DFT results

Compound	System	Functional	Remark	q_Bader(attacked Al) [e]	QTAIM charge of the leaving N atom [e]	Partial charge (Bader) on the molecule's S [e]	AIM charge on the hydrogen atom being transferred [e]
amorphous AlN	reaction Al-N + H2S → Al-SH + H-N of one molecule with one Al-N bond, at one 1.81 Å bond picked for a low transition state and for a low product, with the attacked Al bonded to 4 N, and the leaving N to 4 Al at angles of 86°, 109° and 126° to the bond, in the product	r²SCAN+rVV10	a learned potential made the glass; other bonds change too; the attacked bond doesn't fully break	2.42	-2.01	-0.88	0.36